formula	system	functional	remark	result
uncovered (0001) face of ruthenium	surface Ru atom (bonded to 9 Ru, and to 2 C of the adsorbate; 0.2 Å above the adsorbate-free surface's top heavy atom) beside reacted tricarbonyl(1,3-cyclohexadiene)ruthenium (split into C8H8O2Ru (on Ru) and CO (on Ru)), θ = 0.99 nm⁻²	PBEsol ΔSCF on r2SCAN+rVV10 geometries	its lab check passed, but had no case like this; other products may be lower	Ru 3d5/2 XPS peak position on a Fermi-referenced binding-energy scale calibrated with one measured line 279.77 eV; XPS chemical shift of Ru 3d5/2 from the substrate component -0.22 eV
pristine RuAl(110)	surface Ru atom (bonded to 6 Al and 4 Ru, and to S of the adsorbate; 0.1 Å above the adsorbate-free surface's top heavy atom; one of 2 alike) beside intact adsorbed MeSH, θ = 1.00 nm⁻²	RPBE ΔSCF on r2SCAN+rVV10 geometries	its lab check passed, but had no case like this; its calibration, in a metal, may not carry over; at best metastable, as a reacted form is lower	Ru 3d5/2 XPS peak position on a Fermi-referenced binding-energy scale calibrated with one measured line 278.91 eV
α-cristobalite SiO₂(101) surface with 4.9 single silanol groups per nm²	Ru atom (in C7H11Ru; bonded to 5 C, and to 2 O of the surface) of the adsorbed product of the step O-H* + Ru(EtCp)(dmpd) → O-Ru(dmpd)* + EtCpH (dmpd = 2,4-dimethylpentadienyl), θ = 0.61 nm⁻²	HSE06 ΔSCF on r2SCAN+rVV10 geometries	its lab check passed, but had no case like this; its calibration, in a metal, may not carry over; the product may have lower forms; less sure for a transition metal in a compound	Ru 3d5/2 binding energy (referenced to the vacuum level of the adsorbate-free surface, calibrated to one measured line) 286.62 eV
uncovered (110) face of molybdenum	Ru atom (bonded to 4 O) of intact adsorbed RuO4, θ = 0.89 nm⁻²	PBEsol ΔSCF on r2SCAN+rVV10 geometries	its lab check passed, but had no case like this; partly dissociated, with a bond stretched by over 18%; its calibration, in a metal, may not carry over; at best metastable, as a reacted form is lower; less sure for a transition metal in a compound	Ru 3d5/2 XPS peak position on a Fermi-referenced binding-energy scale calibrated with one measured line 280.74 eV
pristine TiN(100)	Ru atom (bonded to 7 C) of intact adsorbed tricarbonyl(1,3-cyclohexadiene)ruthenium, θ = 0.86 nm⁻²	RPBE ΔSCF on r2SCAN+rVV10 geometries	its lab check passed, but had no case like this; its calibration, in a metal, may not carry over; less sure for a transition metal in a compound	Ru 3d5/2 XPS peak position on a Fermi-referenced binding-energy scale calibrated with one measured line 281.72 eV
uncovered (110) face of tungsten	Ru atom (in C8H10O2Ru; bonded to 6 C, and to W of the surface) of the adsorbed product of the step Ru(dmbd)(CO)3 → Ru(dmbd)(CO)2* + CO* (dmbd = 2,3-dimethylbutadiene), θ = 0.88 nm⁻²	PBEsol ΔSCF on r2SCAN+rVV10 geometries	its lab check passed, but had no case like this; its calibration, in a metal, may not carry over; the product may have lower forms; less sure for a transition metal in a compound	Ru 3d5/2 XPS peak position on a Fermi-referenced binding-energy scale calibrated with one measured line 279.88 eV